| formula | space group | case | functional | remark | electronic DOS in a window of about ±0.4 eV centered on the Fermi energy [states/eV per atom] |
|---|---|---|---|---|---|
| AgPt | P4/mmm | 1 + 1 superlattice | r2SCAN | doubtful | 0.631 |